Calculated properties

[Ge(C4H3O5)(OH)3]²⁻(aq), trigonal bipyramidal, singlet, ligand bound by 1 alcohol O and 1 carboxyl O; ligand, in any protonation state: L-malate by ωB97M-V/SMD//B3LYP-D4 with no outer waters => intrinsic atomic orbital charge on Ge 1.71 e, intrinsic atomic orbital charge on the L-malate ligand -2.15 e, mean intrinsic atomic orbital charge per hydroxide ligand -0.52 e, intrinsic atomic orbital charge on the most positive H 0.402 e
[Ge(C2H3O2)2(OH)3]⁻(aq), trigonal bipyramidal, singlet, ligand bound by 2 carboxyl O; ligand, in any protonation state: acetate by ωB97M-V/SMD//B3LYP-D4 with no outer waters => intrinsic atomic orbital charge on Ge 1.71 e, mean intrinsic atomic orbital charge per acetate ligand -0.61 e, mean intrinsic atomic orbital charge per hydroxide ligand -0.50 e, intrinsic atomic orbital charge on the most positive H 0.406 e